Calculated properties

Calculations on AgF6Te [Fm-3m] with SevenNet-0 (machine-learned potential) yield a formation energy of -1.77 eV per atom.

Calculations on Ir2Sc3Zn [P4/mmm] with LAK yield a formation energy of -0.95 eV per atom.